DFT results

When a (11-20) film of In2Ga2P3As (about 10 Å thick (on the ordered crystal's own axes), with Sb for the outermost As) is calculated with r²SCAN, the E_vac − E_VBM is 5.23 eV.

When a neutral B-site vacancy (site 2 of 3) in Fe3B7O13Cl in R3c, no. 161 (48 atoms/cell) is calculated with HSE, the calculated energy gap between occupied and unoccupied states is 0.547 eV, the net spin magnetic moment per cell is 27 Bohr magnetons and the maximum local spin moment is 3.913 Bohr magnetons.

We ran PET-OMat-S (machine-learned potential) on a neutral Ga-site vacancy (site 1 of 4) in Al4Ga4P7As in R3m, no. 160 (supercell size: 48 atoms, reference: pure elements) and found that its energy of formation is 4.15 eV.

We ran r2SCAN+rVV10 on neutral antisite B on the Be sublattice (site 1 of 2) in Be2H4BNO3F2 in R3, no. 146 (supercell size: 52 atoms, reference: pure elements) and found that its energy of formation is 5.40 eV.

When the (100) surface of Cs2MnF2Cl4 in I4/mmm (13.8 Å film) is calculated with PET-OMat-S (machine-learned potential), the E_surf is 0.08 J/m^2.

We ran HSE on Cs2As3 in Fmmm, no. 69 and found that its calculated width of the largest electronic gap close to EF is 0.996 eV and its calculated energy gap between occupied and unoccupied states is 0.996 eV.

We ran GGA-PBEsol on a neutral Ru-site vacancy in Pt6Rh2Ru in C2/m, no. 12 (36 atoms/cell) and found that its D(E) averaged from about 0.4 eV below to about 0.4 eV above EF is 1.427 states/eV per atom.

When the (100) surface of Mo5Ag in P2/m (5.3 Å film) is calculated with r2SCAN+SOC, the D(E) averaged from about 0.2 eV below to about 0.2 eV above EF is 0.767 states/eV per atom.